Simulation summary

Compound; Case; Method; Remark; Result
hydroxylated bixbyite In2O3(111), with 3.4 bridging OH per nm²; "N atom (in C4H13N2Si; bonded to 2 C and Si, and to In of the surface) of the adsorbed product of the step O-H* + SiH(NMe2)3 → O-SiH(NMe2)2* + HNMe2, coverage 0.56 per nm²"; r2SCAN+rVV10; the product may have lower forms; "bonded N–C distance 1.48 angstrom; bonded N–Si distance 1.81 angstrom; N–In bond length to the surface 2.44 angstrom; height relative to the topmost heavy atom of the surface before adsorption 0.7 angstrom"
TaN(100) (cubic, clean, distorted); N atom (bonded to C and W) of intact adsorbed W(NtBu)2(NMe2)2, coverage 0.65 per nm²; r2SCAN+rVV10; "the thin slab distorts; the surface is metastable, as it has a lower form; at best metastable, as a reacted form is lower; a bond of the surface opens"; "bonded N–C distance 1.44 angstrom; bonded N–W distance 1.79 angstrom; height relative to the topmost heavy atom of the surface before adsorption 3.7 angstrom"
hydroxylated monoclinic HfO2(-111), with 2.3 terminal OH and 2.3 bridging OH per nm²; "N atom (in C6H17HfN3; bonded to 2 C and Hf) of the adsorbed product of the step O-Hf(NMe2)3* + O → O-Hf(NMe2)2(NMeCH2)* + OH (earlier: Hf(NMe2)4 binds at O-H and loses NMe2 as HNMe2), coverage 0.76 per nm²"; r2SCAN+rVV10; the product may have lower forms; "bonded N–C distance 1.45 angstrom; bonded N–Hf distance 2.06 angstrom; height relative to the topmost heavy atom of the surface before adsorption 2.8 angstrom"
clean Cu(111); N atom (bonded to 3 C and Al) of intact adsorbed AlH3(NMe3), coverage 1.14 per nm²; r2SCAN+rVV10; at best metastable, as a reacted form is lower; "bonded N–C distance 1.48 angstrom; bonded N–Al distance 2.07 angstrom; height relative to the topmost heavy atom of the surface before adsorption 3.6 angstrom"
bare NiSi(010), in the setting Pnma, whose b is the shortest axis; "N atom (in C8H24N4Ta; bonded to 2 C and Ta, and to Ni of the surface) of reacted Ta(NMe2)5 (split into C8H24N4Ta (on Ni and Si) and C2H6N (on Ni and Si)), coverage 0.44 per nm²"; r2SCAN+rVV10; "the thin slab distorts; the surface is metastable, as it has a lower form; other products may be lower"; "bonded N–C distance 1.47 angstrom; bonded N–Ta distance 2.03 angstrom; N–Ni bond length to the surface 2.09 angstrom; height relative to the topmost heavy atom of the surface before adsorption 2.4 angstrom"
bare zinc-blende ZnS(110); N atom (bonded to 2 C and Si, and to Zn of the surface) of intact adsorbed SiMe3(NMe2), coverage 0.82 per nm²; r2SCAN+rVV10; -; "bonded N–C distance 1.48 angstrom; bonded N–Si distance 1.82 angstrom; N–Zn bond length to the surface 2.14 angstrom; height relative to the topmost heavy atom of the surface before adsorption 2.0 angstrom"
clean Ge(100)-p(2×2) with buckled dimers; "N atom (in C4H12NSi; bonded to 2 C and Si) of the adsorbed product of the step SiH2(NEt2)2 → SiH2(NEt2)* + NEt2*, coverage 0.78 per nm²"; r2SCAN+rVV10; the product may have lower forms; "bonded N–C distance 1.46 angstrom; bonded N–Si distance 1.72 angstrom; height relative to the topmost heavy atom of the surface before adsorption 2.5 angstrom"
clean Ir(111); "N atom (in C8H24N4Ta; bonded to 2 C and Ta, and to Ir of the surface; one of 2 alike) of the adsorbed product of the step Ta(NMe2)5 → Ta(NMe2)4* + NMe2*, coverage 0.98 per nm²"; r2SCAN+rVV10; the product may have lower forms; "bonded N–C distance 1.47 angstrom; bonded N–Ta distance 2.31 angstrom; N–Ir bond length to the surface 2.13 angstrom; height relative to the topmost heavy atom of the surface before adsorption 2.3 angstrom"
bare C54-TiSi2(001); "N atom (bonded to 2 C and Ta, and to Ti of the surface; one of 2 alike) of intact adsorbed Ta(NtBu)(NEt2)3, coverage 0.64 per nm²"; r2SCAN+rVV10; "the thin slab distorts; the surface is metastable, as it has a lower form; partly dissociated, with a bond stretched by over 18%; at best metastable, as a reacted form is lower; a bond of the surface opens"; "bonded N–C distance 1.49 angstrom; bonded N–Ta distance 2.40 angstrom; N–Ti bond length to the surface 2.09 angstrom; height relative to the topmost heavy atom of the surface before adsorption 2.3 angstrom"